First-principles data

When In4AgCu3Zr4Mg4 in P-43m, #215 is calculated with r2SCAN (remark: doubtful), the density of states within about 0.4 eV of the Fermi level is 0.476 states/eV per atom.

We ran N12 on Ga8NiMg2 in Cmmm, #65 and found that its density of states within about 0.4 eV of the Fermi level is 0.365 states/eV per atom.

We ran PBEsol on VNb2Ti3N6 in Pmm2, #25 and found that its density of states within about 0.4 eV of the Fermi level is 0.498 states/eV per atom.

When Ir5Mg2B2As in P4/mbm, #127 is calculated with HSE06, the density of states within about 0.4 eV of the Fermi level is 0.189 states/eV per atom.

We ran BEEF-vdW on ZnHf4 in Fmmm, #69 and found that its density of states within about 0.4 eV of the Fermi level is 1.055 states/eV per atom.

When a Nb_Sc center in Al2Ag3Sc in P63/mmc, #194 (1-in-6 replacement) is calculated with HSE06, the density of states within about 0.4 eV of the Fermi level is 0.351 states/eV per atom.

When a Mo_Cu center in CuBa2O3 in Immm, #71 (1-in-5 replacement) is calculated with HSE06, the density of states within about 0.4 eV of the Fermi level is 0.056 states/eV per atom.

We ran LDA on Al7Au16Ge in Cmmm, #65 (intermediate pair configuration) and found that its density of states within about 0.4 eV of the Fermi level is 0.241 states/eV per atom.

When a Vac_La× center in GaAgLa4 in P4/mcc, #124 (supercell size: 24 atoms) is calculated with HSE06, the density of states within about 0.4 eV of the Fermi level is 0.942 states/eV per atom.

We ran r2SCAN on an Ag_Pd× center (site 1 of 3) in AgPd3Se6 in R3, #146 (supercell size: 40 atoms) (remark: doubtful) and found that its density of states within about 0.4 eV of the Fermi level is 0.447 states/eV per atom.

We ran PBEsol on a Vac_Cu× center in Cu2AuMg in P4/mmm, #123 (supercell size: 32 atoms) and found that its density of states within about 0.4 eV of the Fermi level is 0.311 states/eV per atom.

We ran r2SCAN on O3-TiNaS2 and found that its density of states within about 0.4 eV of the Fermi level is 0.599 states/eV per atom.

We ran PBEsol on a Vac_La× center in Al2Pt3La in P6/mmm, #191 (supercell size: 36 atoms) and found that its density of states within about 0.4 eV of the Fermi level is 0.375 states/eV per atom.

We ran r2SCAN on Ni8Ti15Sc in R-3m, #166 and found that its density of states within about 0.4 eV of the Fermi level is 1.143 states/eV per atom.

We ran r2SCAN on an Al_Ge center in GaZn2LaGe in Cmme, #67 (1-in-6 replacement) and found that its density of states within about 0.4 eV of the Fermi level is 0.218 states/eV per atom.

When Ti2Hf3C2N3 in Imm2, #44 is calculated with PBEsol, the density of states within about 0.4 eV of the Fermi level is 0.299 states/eV per atom.

When In3AgIr2Y3 in P31m, #157 is calculated with LDA, the density of states within about 0.4 eV of the Fermi level is 0.612 states/eV per atom.

We ran r2SCAN+D3(BJ) on a Vac_Ga× center (7-fold site) in Ga7Ag2Sr3 in C2/m, #12 (supercell size: 36 atoms) and found that its density of states within about 0.4 eV of the Fermi level is 0.371 states/eV per atom.

When an In_Si center in WHfSi in Pnma, #62 (1-in-8 replacement) is calculated with SOGGA, the density of states within about 0.4 eV of the Fermi level is 0.370 states/eV per atom.

We ran r2SCAN on Sn substituting for Nb (site 2 of 2) in NbVN2 in P-6m2 (1 in 12) and found that its density of states within about 0.4 eV of the Fermi level is 0.326 states/eV per atom.

When Cu3AgLa2 in Fmmm, #69 is calculated with r2SCAN+rVV10, the density of states within about 0.4 eV of the Fermi level is 0.643 states/eV per atom.

When Ga3Ru2Mg3 in P-62m, #189 is calculated with r2SCAN, the density of states within about 0.4 eV of the Fermi level is 0.455 states/eV per atom.

We ran r2SCAN+D3(BJ)-ATM+SOC on a Vac_Sc× center in AlInScY in F-43m, #216 (supercell size: 32 atoms) and found that its density of states within about 0.4 eV of the Fermi level is 0.509 states/eV per atom.

When a Ga_Zr× center in Ga2Zr2La in I4/mmm, #139 (supercell size: 25 atoms) is calculated with N12, the density of states within about 0.4 eV of the Fermi level is 1.079 states/eV per atom.

We ran HSE06 on Cr12SnSi3 in Fm-3 and found that its density of states within about 0.4 eV of the Fermi level is 0.451 states/eV per atom and its energy of mixing from Cr3Si and Cr3Sn in the Pm-3n structure is 5.738 meV/atom.

When a H_i× center in ZrHf3N2 in C2/m, #12 (supercell size: 36 atoms) is calculated with r2SCAN, the density of states within about 0.4 eV of the Fermi level is 0.575 states/eV per atom.

When an Au_Ni center in NiZr5Sb3 in P63/mcm, #193 (1-in-4 replacement) is calculated with vdW-DF3-opt1, the density of states within about 0.4 eV of the Fermi level is 0.659 states/eV per atom.

We ran r2SCAN+rVV10 on a Mn_W× center in Mn4CrW in F-43m, #216 (supercell size: 24 atoms) (remark: doubtful) and found that its density of states within about 0.4 eV of the Fermi level is 1.093 states/eV per atom, its spin polarisation near the Fermi level is 14.09 %, its net spin moment of the cell is 1.596 μB and its largest spin moment on one atom is 3.477 μB.

We ran r2SCAN+D3(BJ) on a Cu_Pd center (next to 4 Mo and 8 Pd) in Pd6MoMg in P4/mmm, #123 (1-in-24 replacement) and found that its density of states within about 0.4 eV of the Fermi level is 0.465 states/eV per atom, its spin polarisation near the Fermi level is 31.70 %, its net spin moment of the cell is 2.951 μB and its largest spin moment on one atom is 0.689 μB.

When a Vac_Sn× center (site 2 of 6) in Sn6Ge3Si in Cm, #8 (supercell size: 30 atoms) is calculated with PBEsol, the density of states within about 0.4 eV of the Fermi level is 0.286 states/eV per atom.

We ran r2SCAN on an O_i× center in ZnCu3Te4 in P-43m, #215 (supercell size: 32 atoms) and found that its density of states within about 0.4 eV of the Fermi level is 0.540 states/eV per atom.

When Ca substituting for Y (14-fold site) in Y6AuAg5 in P2/m (1 in 12) is calculated with PBEsol, the density of states within about 0.4 eV of the Fermi level is 0.732 states/eV per atom.